Simulation summary

GaN0.978Sb0.022 (F-43m), configurationally random alloy; HSE06; calculated band gap: 2.06 eV
ThRh4B4 (P42/nmc), (001) surface plane, outermost layer half a layer of Th, subsurface Rh2B2; r2SCAN; work function: 3.29 eV
C6H4CsNO3 (P21/c), hole trapped by its own lattice distortion; r2SCAN+rVV10; trapping energy: 0.43 eV; level above valence band: 0.99 eV; distortion energy: 0.56 eV; hopping barrier: 0.16 eV
AgSnVO5 (C2/c), (100) surface plane, outermost layer O, subsurface O and AgSnVO; r2SCAN; filled surface states above valence top: 0.25 eV; tensile surface stress averaged over directions: 0.8 N/m
BiSb3Te6 (Cm), Vac_Sb defect, site 2a at 0.19 0 0.4, in the growth that favours it most; r2SCAN+rVV10 with HSE06 band edges; formation energy with Fermi level at valence band top (charge +1): 1.31 eV; formation energy with Fermi level at valence band top (charge 0): 0.94 eV; formation energy with Fermi level at valence band top (charge -1): 0.94 eV; formation energy with Fermi level at valence band top (charge -2): 0.94 eV; formation energy with Fermi level at valence band top (charge -3): 0.95 eV
InGaZnO4 (IGZO) (P2/m), N_O-Zn_Ga associate, an ordered alloy; HSE06; binding energy (positive if they attract) (N_O(0) + Zn_Ga(-1) → N_O–Zn_Ga(-1)): -0.15 eV; binding energy (positive if they attract) (N_O(-1) + Zn_Ga(-1) → N_O–Zn_Ga(-2)): -0.65 eV
Si (Fd-3m), S migration by the interstitial mechanism, diamond-cubic, charge 0; r2SCAN; migration barrier (in all three dimensions): 1.48 eV
double perovskite Sr2DyNbO6, Vac_Nb defect; r2SCAN with HSE06 band edges; emission width at 300 K (hole capture at charge -2): 0.69 eV